{"formula": "Na2AcYS4", "sg": "P2/m", "case": "external pressure of 4.5 GPa", "xc": "GGA-PBEsol", "minimum optical phonon frequency ω_min at the Γ point (imaginary modes negative) [cm^-1]": 58.83}
{"formula": "Cd2Hg2ZnSe5", "sg": "Cm", "xc": "PET-OMAD-S (machine-learned potential)", "minimum optical phonon frequency ω_min at the Γ point (imaginary modes negative) [cm^-1]": 21.21}
{"formula": "ZnSiO3 ilmenite", "case": "external pressure of 10 GPa", "xc": "r2SCAN meta-GGA", "minimum optical phonon frequency ω_min at the Γ point (imaginary modes negative) [cm^-1]": 165.3, "average electronic part of the relative permittivity": 3.491, "static refractive index n(0) averaged over directions": 1.869, "birefringence Δn (n_e − n_o)": 0.016, "observed": "ZnSiO3 (amorphous) at ambient pressure: refractive index = 1.65 (at 589 nm)"}
{"formula": "KGaPH", "sg": "P3m1", "xc": "r2SCAN+D4", "minimum optical phonon frequency ω_min at the Γ point (imaginary modes negative) [cm^-1]": 114.6, "average electronic part of the relative permittivity": 5.870, "static refractive index n(0) averaged over directions": 2.423, "birefringence Δn (n_e − n_o)": -0.525}
{"formula": "CoNiZn2", "sg": "P4/mmm", "xc": "GGA-PBEsol", "minimum optical phonon frequency ω_min at the Γ point (imaginary modes negative) [cm^-1]": 83.88}
{"formula": "Cu2HgSiSTe2Se", "sg": "Cm", "case": "shear strain of +3.6% between the [001] and [010] directions", "xc": "GGA-PBEsol", "minimum optical phonon frequency ω_min at the Γ point (imaginary modes negative) [cm^-1]": 23.01}
{"formula": "Ga2AlIn2As5", "sg": "R3m", "xc": "PET-OMat-S (machine-learned potential)", "minimum optical phonon frequency ω_min at the Γ point (imaginary modes negative) [cm^-1]": 36.11}
{"formula": "YTiRu2", "sg": "P4/mmm", "xc": "DFT-LDA", "minimum optical phonon frequency ω_min at the Γ point (imaginary modes negative) [cm^-1]": 118.2}
{"formula": "BaCdOSe", "sg": "P63mc", "case": "+1.5% biaxial strain in the (0001) plane", "xc": "r2SCAN+D4", "minimum optical phonon frequency ω_min at the Γ point (imaginary modes negative) [cm^-1]": 43.49, "average electronic part of the relative permittivity": 4.984, "static refractive index n(0) averaged over directions": 2.232, "birefringence Δn (n_e − n_o)": -0.231}
{"formula": "TiCoAl2", "sg": "P4/mmm", "xc": "EAM (force field)", "minimum optical phonon frequency ω_min at the Γ point (imaginary modes negative) [cm^-1]": 153.1}
{"formula": "Ta3In", "sg": "P4/mmm", "case": "(100) biaxial strain, ε = -2.4%", "xc": "HISS+SOC", "minimum optical phonon frequency ω_min at the Γ point (imaginary modes negative) [cm^-1]": 113.3}
{"formula": "Li3Sb", "sg": "Fm-3m", "case": "shear strain of +3.6% between the [110] and [001] directions", "xc": "SevenNet-0 (machine-learned potential)", "minimum optical phonon frequency ω_min at the Γ point (imaginary modes negative) [cm^-1]": 137.4}
{"formula": "LaLuCu2O2Se2", "sg": "P4mm", "case": "uniaxial strain ε = -1.6% along [100]", "xc": "r2SCAN+D4", "minimum optical phonon frequency ω_min at the Γ point (imaginary modes negative) [cm^-1]": 52.05, "average electronic part of the relative permittivity": 7.320, "static refractive index n(0) averaged over directions": 2.705}
{"formula": "Hf3Te2", "sg": "I4/mmm", "case": "(001) biaxial strain, ε = +0.75%", "xc": "r2SCAN+D3(BJ)", "minimum optical phonon frequency ω_min at the Γ point (imaginary modes negative) [cm^-1]": 58.84}
{"formula": "ε1-Cu3Ge", "sg": "Pmmn", "case": "uniaxial strain ε = -1.5% along [001]", "xc": "MACE-MPA-0 (machine-learned potential)", "minimum optical phonon frequency ω_min at the Γ point (imaginary modes negative) [cm^-1]": 83.15}
{"formula": "CrCdInF6", "sg": "P312", "xc": "r2SCAN meta-GGA", "minimum optical phonon frequency ω_min at the Γ point (imaginary modes negative) [cm^-1]": 50.23}
{"formula": "CaPdGa2Si", "sg": "Imm2", "xc": "GGA-PBEsol", "minimum optical phonon frequency ω_min at the Γ point (imaginary modes negative) [cm^-1]": 68.53, "electron-phonon coupling strength λ": 0.347, "average distance an electron travels between collisions at 300 K [nm]": 9.979}
{"formula": "Ti7Au", "sg": "P4/mmm", "xc": "GFN1-xTB (tight binding)", "minimum optical phonon frequency ω_min at the Γ point (imaginary modes negative) [cm^-1]": 86.04}
{"formula": "Mg4NiRh", "sg": "Cmmm", "case": "(010) biaxial strain, ε = -2%", "xc": "r2SCAN meta-GGA", "minimum optical phonon frequency ω_min at the Γ point (imaginary modes negative) [cm^-1]": 138.4}
{"formula": "ScBi2S4Br", "sg": "C2/m", "xc": "PET-MAD-S 1.6 (machine-learned potential)", "minimum optical phonon frequency ω_min at the Γ point (imaginary modes negative) [cm^-1]": 38.62}
{"formula": "ScTlTe3", "sg": "Cmc21", "case": "on the lattice of ScInTe3", "xc": "rVV10", "minimum optical phonon frequency ω_min at the Γ point (imaginary modes negative) [cm^-1]": 16.15}
{"formula": "Sc3InO", "sg": "Pm-3m", "xc": "MACE-MPA-0 (machine-learned potential)", "minimum optical phonon frequency ω_min at the Γ point (imaginary modes negative) [cm^-1]": 126.0}
{"formula": "BaPb2F6", "sg": "Immm", "case": "external pressure of 10 GPa", "xc": "GGA-PBEsol", "minimum optical phonon frequency ω_min at the Γ point (imaginary modes negative) [cm^-1]": 63.93, "average electronic part of the relative permittivity": 3.174, "static refractive index n(0) averaged over directions": 1.782}
{"formula": "Zr2PdP3", "sg": "P-4m2", "xc": "HSE06 hybrid DFT", "minimum optical phonon frequency ω_min at the Γ point (imaginary modes negative) [cm^-1]": 68.16}
{"formula": "La2PtPdP2", "sg": "P-6m2", "case": "+2% biaxial strain parallel to (0001), zero out-of-plane strain", "xc": "r2SCAN meta-GGA", "minimum optical phonon frequency ω_min at the Γ point (imaginary modes negative) [cm^-1]": 66.07}
{"formula": "In3GaP3As", "sg": "Pm", "case": "-2.25% biaxial strain in the (001) plane", "xc": "HSE06 hybrid DFT", "minimum optical phonon frequency ω_min at the Γ point (imaginary modes negative) [cm^-1]": 57.81}
{"formula": "CaO2", "sg": "Cmcm", "case": "lattice fixed to that of SrO2", "xc": "DFT-LDA", "minimum optical phonon frequency ω_min at the Γ point (imaginary modes negative) [cm^-1]": 92.12}
{"formula": "CaZn5O6", "sg": "P31m", "xc": "rigid-ion Morse (force field)", "minimum optical phonon frequency ω_min at the Γ point (imaginary modes negative) [cm^-1]": 110.2}
{"formula": "LaGa2Si2", "sg": "P-3m1", "xc": "GGA-PBEsol", "minimum optical phonon frequency ω_min at the Γ point (imaginary modes negative) [cm^-1]": 84.78, "phonon-induced electrical resistivity parallel to the basal plane at 300 K [μΩ-cm]": 28.41, "ρ_ph(300 K) along c [μΩ-cm]": 65.08, "electron-phonon coupling strength λ": 0.530, "average distance an electron travels between collisions at 300 K [nm]": 5.852}
{"formula": "MgGeTe2", "sg": "P6_3mc", "xc": "DFT-LDA", "minimum optical phonon frequency ω_min at the Γ point (imaginary modes negative) [cm^-1]": 15.30}
{"formula": "MgCdZn2O4", "sg": "Cmmm", "xc": "vdW-DF2", "minimum optical phonon frequency ω_min at the Γ point (imaginary modes negative) [cm^-1]": -108.2}
{"formula": "In3SbTe2", "sg": "Immm", "xc": "r2SCAN meta-GGA", "minimum optical phonon frequency ω_min at the Γ point (imaginary modes negative) [cm^-1]": 49.31}